Simulation summary

According to r2SCAN, Bi diffusion along the Σ5(210)[001] STGB in fcc Ir (remark: this method missed its lab check) has a segregation energy from its most stable site in bulk Ir (negative if bound) of -2.40 eV. According to HISS, H_i in a-In-Si-O (In:Si = 14:1) (site-averaged, EF at the CBM, relative to ½H₂) (remark: a learned potential made the glass; not checked against measurements; some of its traps are shallow in r2SCAN, and may ionise in a larger cell) has a formation energy (charge -1) of 0.90 eV. At the r2SCAN+rVV10 level, the reaction Ga(NMe2)2* + F* → GaF(NMe2)2(g) at the added Ga atom (originally bonded to 6 F) on GaF₃ (01-12) with one GaF₃ unit added (cell area 2.01 nm²) (remark: not checked against measurements; a state may be metastable) shows a desorption energy of the etch product of 4.41 eV. At the r2SCAN ΔSCF on r2SCAN+rVV10 geometries level, a surface Ge atom (bonded to 2 Si and Ge, and to S of the adsorbate; 0.5 Å below the adsorbate-free surface's top heavy atom) beside reacted SF6 (split into F3S (on Ge), F (on Ge) and 2 × F (on Si)) on clean Si₀.₅Ge₀.₅(100)-p(2×2) with buckled dimers (0.82 nm⁻² coverage) (remark: its lab check passed, but had no case like this; one random arrangement of the alloy; a 3p hole stands in for the 3d one; other products may be lower) shows a core-level Ge 3d5/2 binding energy (from the vacuum level of the adsorbate-free surface, calibrated to one measured line) of 34.43 eV, a core-level Ge 3d5/2 binding-energy shift (relative to the substrate's own line) of 0.51 eV, an initial-state part of the Ge 3d5/2 shift (relative to the substrate's own line) of 0.36 eV and a final-state (screening) part of the Ge 3d5/2 shift (relative to the substrate's own line) of 0.15 eV. According to HSE06, interstitial Cr diffusion in alpha-quartz GeO₂ (P3₁21, no. 152) (path: the lowest for long-range travel along one line, charge +3) (remark: a rival form or path lies close; the supercell may bias an open shell's anisotropy; not checked against measurements) has a lowest principal value of the saddle's elastic dipole less the ground state's orientation average (positive if it expands the crystal) of 1.4 eV, a middle principal value of the saddle's elastic dipole less the ground state's orientation average (positive if it expands the crystal) of 2.2 eV and a highest principal value of the saddle's elastic dipole less the ground state's orientation average (positive if it expands the crystal) of 3.1 eV. At the rev-vdW-DF2 + harmonic transition-state theory level, H diffusion into the Mo(111) surface (15.5 H atoms per nm² adsorbed (8 per cell), weakest-bound atom only, from its best site no deeper than 2.15 Å to the best site in the 2.15–4.3 Å depth range, remaining H left on the surface, over-the-barrier only) (remark: not checked against measurements; the saddle leads to a state with another adatom moved) shows a log10 of the rate constant in s⁻¹ (200 °C) of 9.6, a log10 of the rate constant in s⁻¹ (300 °C) of 10.3 and a log10 of the rate constant in s⁻¹ (400 °C) of 10.7. At the r2SCAN ΔSCF on r2SCAN+rVV10 geometries level, an O atom (bonded to H and C; donating an H bond to O) of intact adsorbed EtCOOH on hydroxylated anatase TiO₂(001) at a terminal OH coverage of 4.7 nm⁻² (0.78 nm⁻² coverage) (remark: the real surface's full reconstruction is left out) shows a core-level O 1s binding energy (from the vacuum level of the adsorbate-free surface, calibrated to one measured line) of 538.48 eV, a core-level O 1s binding-energy shift (relative to the substrate's own line) of 2.83 eV, an initial-state part of the O 1s shift (relative to the substrate's own line) of 0.92 eV and a final-state (screening) part of the O 1s shift (relative to the substrate's own line) of 1.91 eV. According to r2SCAN+rVV10//rev-vdW-DF2, SiH2I2 adsorbed on Si-terminated NbSi2(10-12) precovered with 6.5 Br per nm² (1.53 nm² cell) (remark: the same calculation in rev-vdW-DF2 missed its lab check on clean surfaces; the surface itself rearranges; an adsorbate has partly split; an adsorbed state may be short-lived; it may split as it lands; it binds differently on the clean surface) has a change in adsorption energy from the clean surface (positive if weaker) of 1.11 eV. According to HSE06, Mo on the Bi site (Mo_Bi) in rhombohedral Bi₂Se₃ (R-3m, no. 166) (remark: spin-orbit coupling matters here, and is left out; less sure for a partly filled d or f shell; this method missed its lab check) has a transition level above valence band (+1/0) of 0.13 eV and a transition level below conduction band (+1/0) of 0.70 eV. At the r2SCAN + harmonic transition-state theory level, O vacancy close to the GaN(0001)/Al₂SiO₅ interface (3.0 Å into the amorphous Al2SiO5 from interface 1, the Ga face, (0001), of GaN against Al2SiO5, total charge +1, reaction: H in the O vacancy → the vacancy + H on a nearby anion) (remark: one path at one site in one model; only H's modes are counted; no tunnelling; not checked against measurements) shows a kinetic isotope effect on the forward rate, hydrogen over deuterium (at 125 °C) of 1.9 and a kinetic isotope effect on the forward rate, hydrogen over deuterium (at 400 °C) of 1.6. According to HSE06 ΔSCF on r2SCAN+rVV10 geometries, an Al atom (in AlCl; bonded to Cl, and to 3 O of the surface) of the adsorbed product of the step O-H* + O-AlMeCl* → (O)2AlCl* + CH4 (earlier: AlMe2Cl monomer binds at O-H and loses Me as CH4) on hydroxylated hexagonal La2O3(0001), with 10.0 OH per nm² (coverage 0.83 per nm²) (remark: not checked against measurements; one of several forms of this termination; the surface is metastable, as it has a lower form; the product may have lower forms; a little less sure, as it converged slowly) has a core-level Al 2p3/2 binding-energy shift (relative to Al bonded to 2 C and Cl in gaseous AlMe2Cl) of -3.82 eV. At the r2SCAN+rVV10 level, isolated magnesium adatom on an unsupported 2H-MoSe₂ monolayer (remark: such values missed their lab check) shows a transition level above valence band (+2/+1) of -0.61 eV, a transition level below conduction band (+2/+1) of 2.18 eV, a transition level relative to the vacuum level (+2/+1) of -6.19 eV, a transition level above valence band (+1/0) of 0.90 eV, a transition level below conduction band (+1/0) of 0.67 eV and a transition level relative to the vacuum level (+1/0) of -4.68 eV. At the HSE06 level, a Cd substitutional (Cd_Ge) in Ge-I (at the measured lattice, charge 0, spin 1, about C3v symmetry, nucleus: Ge with 4 Ge at 2.45 to 2.46 Å, 3.94 Å from the atom with the most spin, mean of 6 alike) (remark: probably depends on the cell's size; sensitive to the k-mesh; the isotropic part lacks core polarization) shows a principal ⁷³Ge hyperfine value (smallest in size) of -0.09 MHz, a principal ⁷³Ge hyperfine value (middle in size) of -0.21 MHz and a principal ⁷³Ge hyperfine value (largest in size) of -3.46 MHz. At the optB86b-vdW on r2SCAN geometries level, dissolved Rh in TaN (P-6m2) (rich limits set by the pure elements or spontaneous vacancies, ignoring other compounds) (remark: not checked against measurements) shows an equilibrium activation energy of diffusion as an interstitial, from its most stable site (Ta-rich) of 9.56 eV and an equilibrium activation energy of diffusion as an interstitial, from its most stable site (N-rich) of 12.23 eV. According to r2SCAN+rVV10, the reaction GeH3SiH3(g) → GeH2SiH3* + H* (dissociative adsorption) at neighbouring atoms of two dimers in one row (bare Si and bare Si) on bare Si(001)-2×1 (simulation cell of area 2.36 nm²) has a change in the cell's outward dipole (at the transition state, from the surface before the step) of 0.42 e Å, a Hirshfeld charge of the reacting Ge atom (at the transition state) of 0.18 e, a Hirshfeld charge of the reacting H atom (at the transition state) of -0.07 e and a change in the cell's outward dipole (with the products adsorbed, from the surface before the step) of 0.46 e Å. According to PBEsol, polar orthorhombic (Pca21) Hf₀.₅Zr₀.₅O₂ with Sc on 6.25% of the cation sites and P on 6.25% of the cation sites (unstressed, one Hf₁₄Zr₁₄Sc₂P₂O₆₄ special quasi-random structure, single-domain, long axis labelled 1, positive 3 along the polarization relative to the fluorite parent phase) (remark: not checked against measurements; linear only in small strains; functionals disagree widely) has a piezoelectric constant d33,f of a clamped film (along c) of -1.18 pm/V.